Computed values

According to r2SCAN with HSE06 band edges, Sb on Cd's site in zinc-blende CdS in F-43m (remark: a further charge may be stable) has a lowest stable charge state of 0.00 e.
At the HSE level, Cl at an interstitial site in alpha-gallium sesquioxide in R-3c (remark: a lower state may be missing; the guest may have taken a host atom's site; a further charge may be stable; this method missed its lab check) shows a lowest stable charge state of -1 e.
According to r2SCAN with HSE06 band edges, Pt at an interstitial site in sinoite (disilicon dinitride oxide) (remark: a lower state may be missing; a charge may not be stable; a further charge may be stable; the carriers may be the host's own) has a lowest stable charge state of -4 e.
According to r2SCAN with HSE06 band edges, N at an interstitial site in alpha-aluminium trifluoride in R-3c (remark: a lower state may be missing; the guest may have taken a host atom's site; a further charge may be stable) has a lowest stable charge state of -3 e.